First-principles data

compound  symmetry  system  theory  remark  result
(100) Mn$_3$Ga$_2$Al surface  Cmmm, #65  7.6 Å film  HSE  doubtful: it includes the strain energy of another functional's geometry  surface energy γ 0.83 J/m2
(100) SrTe$_3$ surface  P$\bar{4}$2$_1$m, #113  3.9 Å film  HISS  -  calculated smallest direct gap 1.970 eV
Ba$_2$SrSeO$_6$  Fm$\bar{3}$m, #225  substitutional arsenic on the oxygen site, 1 in 24  HSE  doubtful: it includes the strain energy of another functional's geometry  substitution energy E$_{sub}$ 6.98 eV
Hf2CoN2  I4/mmm  (001) surface, 11.6 Å film  GGA-PBEsol  -  avg. NN distance r$_{NN}$ 2.049 Å; extent of the slab's atomic coordinates along the surface normal 9.730 Å; smallest interatomic separation 1.920 Å